Formula & Symmetry & System & Method & Result \\
\hline
foordite (SnNb2O6) & - & -1.2% uniaxial strain along [100] & PET-MAD-S 1.6 (machine-learned potential) & E(ε) − E(0) 0.728 meV atom⁻¹; stress along the uniaxial loading direction (positive for tension) -1.505 GPa \\
delta-GaSe & - & +4.5% shear strain between [1-100] and [11-20] & CHGNet 0.3.0+D3(BJ) (machine-learned potential) & E(ε) − E(0) 1.764 meV atom⁻¹; shear stress τ 0.598 GPa \\
K2TaBr6 & Fm-3m, #225 & +2.4% uniaxial strain along [110], other dimensions held & MACE-MPA-0 (machine-learned potential) & E(ε) − E(0) 0.790 meV atom⁻¹; stress along the uniaxial loading direction (positive for tension) 0.292 GPa \\
Pb4Cd2TeSSe4 & C2, #5 & -0.8% biaxial strain in the (100) plane & DFT-PBEsol & E(ε) − E(0) 0.829 meV atom⁻¹; avg. in-plane stress (+ = tension) -0.577 GPa \\
Ba2RhPdSn4 & Amm2 & +1.5% biaxial strain in the (100) plane & DFT-r2SCAN & E(ε) − E(0) 2.487 meV atom⁻¹; avg. in-plane stress (+ = tension) 1.015 GPa \\
Co2Ga3 & P-3m1, #164 & +1% uniaxial strain along [0001] & SevenNet-0 (machine-learned potential) & E(ε) − E(0) 0.804 meV atom⁻¹; stress along the uniaxial loading direction (positive for tension) 1.840 GPa \\
Ga4Al2As3Sb3 & P3m1, #156 & +3% biaxial strain in the (0001) plane, other dimensions held & MACE-MPA-0 (machine-learned potential) & E(ε) − E(0) 17.84 meV atom⁻¹; avg. in-plane stress (+ = tension) 3.346 GPa \\
TlGaSeTe & P-6m2, #187 & -3% biaxial strain in the (0001) plane & rev-vdW-DF2 & E(ε) − E(0) 4.092 meV atom⁻¹; avg. in-plane stress (+ = tension) -0.284 GPa \\